P substituting for C (site 5 of 6) in NbSiC2 [P3m1] (1 in 18) was studied in r2SCAN+rVV10, where its density of states within about 0.4 eV of the Fermi energy equals 0.165 states/eV per atom.
BaSn$_5$ [P6/mmm, hexagonal] was studied in WC (remark: doubtful), where its density of states within about 0.4 eV of the Fermi energy equals 0.438 states/eV per atom.
Within r²SCAN, a germanium substitutional on antimony in A15 Nb$_3$Sb (1 in 8) is found to have a density of states within about 0.4 eV of the Fermi energy of 0.761 states/eV per atom.
AgAl [R$\bar{3}$m, rhombohedral] was studied in r²SCAN, where its density of states within about 0.4 eV of the Fermi energy equals 0.335 states/eV per atom.